First-principles data

## triclinic Ca$_{15}$Ge$_8$O$_{32}$Si (P1)
r2SCAN results
incompressibility: 89 GPa

## rhombohedral C$_3$Ga$_2$Hf$_5$ (R$\bar{3}$m)
r2SCAN results
incompressibility: 161 GPa

## monoclinic O$_6$ScTi$_8$ (P2/c)
r2SCAN results
incompressibility: 177 GPa

## trigonal CMoNb (P3m1)
r2SCAN results
incompressibility: 254 GPa

## tetragonal AlLiSiTe$_4$ (I$\bar{4}$)
r2SCAN+rVV10 results
incompressibility: 25 GPa

## rhombohedral HfLi$_2$MgN$_4$Zr (R3m)
r2SCAN results
incompressibility: 163 GPa

## BaBiO3 (P-1)
PBEsol results
incompressibility: 83 GPa
lab value: BaBiO3 (C2/m): bulk modulus 157 GPa (high-pressure X-ray diffraction)

## monoclinic H$_6$NiO$_6$Sn (P2$_1$)
r2SCAN+U results
incompressibility: 72 GPa

## tetragonal Cd$_5$S$_4$Se (I4/m)
r2SCAN results
incompressibility: 79 GPa

## monoclinic AlCsSTe (Cc)
r2SCAN+rVV10 results
incompressibility: 16 GPa

## hexagonal Al$_4$BeC$_6$Nb$_{12}$Si (P$\bar{6}$)
r2SCAN results
incompressibility: 189 GPa

## monoclinic O$_8$Sn$_7$ (P2$_1$/c)
r2SCAN results
incompressibility: 31 GPa

## orthorhombic Cu$_4$Ge$_4$Nd$_3$ (Immm)
r2SCAN results
incompressibility: 98 GPa

## monoclinic AgO$_5$TeV (P2$_1$/c)
r2SCAN+rVV10 results
incompressibility: 58 GPa

## KWO3 (P63/mmc)
r2SCAN results
incompressibility: 160 GPa

## triclinic BaCl$_2$Ga$_2$Ge$_2$Mg$_3$O$_{10}$ (P$\bar{1}$)
r2SCAN results
incompressibility: 82 GPa